A 2D sheet of monoclinic WMoS2Se2 [Cm] (3 layers) was studied in DFT (LDA) (remark: doubtful), where its IP equals 5.29 eV.